DFT results

SrLiAuGeS2Se2 in P1 was studied in PBEsol, where its density equals 5.296 g/cm³, its mean distance to the nearest neighbour equals 2.404 Å, its lattice constant a equals 6.050 Å, its lattice constant b equals 6.067 Å, its lattice constant c equals 6.391 Å and its mean distance from Li to its 4 nearest neighbours equals 2.570 Å.